- SrCu2Sb2 (P4/nmm, No. 129), v_Sb^×, 2b site (0.75, 0.25, 0.5), under Sb-rich conditions: r2SCAN ΔE_f 0.46 eV
- δ′-Ti2N (I41/amd), (110) surface, ending in Ti2N over Ti2N: r2SCAN electron work function 3.28 eV
- BaAgTeF (P4/nmm), N on Te's site: r²SCAN+rVV10 with HSE06 band edges (remark: further charges may be stable) number of unpaired spins in charge state 0 1, number of unpaired spins in charge state -1 0.00
- Mo0.375Ga0.625N (P63mc, No. 186), random-alloy phase: r2SCAN (remark: The cell didn't keep the structure that is given, since its atoms lie 0.29 Å (rms) from their sites, so its values are those of a distorted form) average length of the gallium–nitrogen bonds in this structure 1.97 Å, average length of the molybdenum–nitrogen bonds in this structure 2.08 Å
- AgHg2BS4 (Pmn21, No. 31), F_S, Wyckoff position 4b at (0.21, 0.68, 0.58): HSE06 (-/+) charge transition level above the VBM 1.36 eV, (-/+) charge transition level below the CBM 0.28 eV
- A15 triniobium aluminide (Pm-3n, No. 223), (1 0 0) face, top layer Nb2Al, then Nb: r2SCAN electron work function 4.16 eV
- K2BeF4 (Pnma), (100) surface, ending in K (out of KF) over F (out of KF), K, 3 F, Be, Be, 3 F, K, KF, KF and K: r2SCAN surface energy σ 0.37 J/m2
- BiSnSbO6 (P-31c, No. 163), v_Sn: r²SCAN with HSE06 band edges (remark: further charges may be stable) (4-/3-) charge transition level above the VBM 0.98 eV, (4-/3-) charge transition level below the CBM 2.46 eV